{"formula": "rhombohedral SrNiCuSi", "sg": "R3m, No. 160", "case": "(11-20) face, 8.1 Å film", "xc": "r2SCAN", "computed bandgap energy [eV]": 0.00}
{"formula": "tetragonal Mn2CoNi", "sg": "I-4m2, No. 119", "case": "(1 0 0) face, 7.0 Å film", "xc": "HSE06", "computed bandgap energy [eV]": 0.00}
{"formula": "CdPtGe", "sg": "Pnma", "xc": "r²SCAN+rVV10", "computed bandgap energy [eV]": 0.00}
{"formula": "monoclinic Ir7Rh3", "sg": "C2/m, No. 12", "xc": "PBEsol", "computed bandgap energy [eV]": 0.00}
{"formula": "zinc-blende magnesium sulphide", "xc": "HSE06", "computed bandgap energy [eV]": 4.52}
{"formula": "Rb2RhCo2S4", "sg": "Fmmm", "case": "(110) surface, 9.8 Å film", "xc": "HSE06", "computed bandgap energy [eV]": 1.21}
{"formula": "orthorhombic ScHf3Pt2", "sg": "Pmc2_1, No. 26", "case": "(1 1 0) face, 7.9 Å film", "xc": "r²SCAN+SOC", "computed bandgap energy [eV]": 0.00}
{"formula": "monoclinic Ta3MoN4", "sg": "P2/m, No. 10", "xc": "HISS", "computed bandgap energy [eV]": 0.00}
{"formula": "Cr3Pd2", "case": "(110) slab, about 8 Å thick, with Ta for the outermost Cr", "xc": "rev-vdW-DF2", "computed bandgap energy [eV]": 0.00}
{"formula": "tetragonal V4TiNbGa4", "sg": "P4/m, No. 83", "xc": "HSE12s", "computed bandgap energy [eV]": 0.00}
{"formula": "Hf3Pd2In3", "sg": "P-62m", "case": "(10-10) surface, 12.9 Å film", "xc": "PBEsol", "computed bandgap energy [eV]": 0.00}
{"formula": "rhombohedral Ni3Zn3Ga", "sg": "R-3m, No. 166", "xc": "vdW-DF3-opt1", "computed bandgap energy [eV]": 0.00}
{"formula": "rhombohedral RbGdO2", "sg": "R-3m, No. 166", "case": "(11-20) face, 3.5 Å film", "xc": "r2SCAN", "computed bandgap energy [eV]": 2.38}
{"formula": "triclinic InSb3S2Te4", "sg": "P1, No. 1", "xc": "rVV10", "computed bandgap energy [eV]": 0.25}
{"formula": "tetragonal TiNb4Ge3", "sg": "I4/mcm, No. 140", "case": "(1 0 0) face, 10.1 Å film", "xc": "HSE06", "computed bandgap energy [eV]": 0.00}
{"formula": "V2WSi2", "sg": "P4/mbm", "case": "(100) surface, 9.7 Å film", "xc": "N12", "computed bandgap energy [eV]": 0.00}